First-principles data

tin dioxide [P3₂21, #154] was studied in PBEsol, where its energy of formation equals -1.35 eV/atom. In the lab, SnO2 (rutile, P42/mnm) shows a formation enthalpy of -138.8 kcal/mol, or -2.006 eV/atom. KLiCdSe₂ [I-4m2, #119] (keeping the KLiMgSe₂ lattice) was studied in r²SCAN, where its theoretical smallest direct gap equals 1.994 eV.